| compound | symmetry | case | method | computed band gap [eV] | measured |
|---|---|---|---|---|---|
| In4Ga4Se7Te | P3m1 | - | HSE06+D3(BJ) | 1.07 | - |
| trigonal lithium rubidium molybdate | P31c | - | HSE06 | 6.21 | - |
| tetragonal ScPb2TaO6 | P4/mmm | P = 4 GPa | r2SCAN | 2.39 | - |
| InAl7N2P6 | Pmm2 | - | LDA | 0.00 | - |
| monoclinic BaSrBi4O12 | C2/m | (001)-plane biaxial strain: -0.8% | DSH | 3.79 | - |
| monoclinic CaFeOTe | P21/m | (001)-plane biaxial strain: -1% | B3PW91 | 2.85 | - |
| trigonal TiMoTaC3 | P3m1 | [0001] axis strained by -3%, remaining dimensions unchanged | HSEsol | 0.00 | - |
| rhombohedral Cu3Se2 | R32 | +3.6% equibiaxial strain in (0001), other strain components zero | AM05 | 0.00 | - |
| C10H10Fe | P21/c | at 3 GPa | HSE06+D3(BJ) | 4.96 | - |
| La2TaNbO8 | P2 | +1.5% shear strain between [100] and [010] | GW (G₀W₀@r²SCAN) | 5.39 | - |
| GaN | P42/mnm | - | PBEsol | 1.90 | GaN (hexagonal, P63mc): band gap 3.4 eV |
| orthorhombic In7P3As3Sb | Imm2 | strained +2.25% in shear between [100] and [001] | evGW@r²SCAN | 0.60 | - |
| hexagonal Au2InSb2 | P63/mmc | lattice fixed to that of Au2InBi2 | r2SCAN | 0.00 | - |
| trigonal chromium thiochloride | P3m1 | - | r²SCAN+rVV10 | 1.87 | - |
| cubic perovskite TlNiF3 | - | (110)-plane biaxial strain: +2% | Hartree-Fock | 11.29 | - |
| triclinic NaZnCdInS4 | P1 | P1 ordering, 80% unlike pairs | HSE06 | 2.00 | - |